Calculated properties

* VRh2 [Pnma]: r2SCAN meta-GGA bulk modulus B$_{0}$ 254 GPa